First-principles data

DFT-PBEsol run on Cs₂IrCl₃I₃ (No. 160) (remark: doubtful: the smearing may have much effect on the result) finished: total magnetic moment per atom = 0.1 μB/atom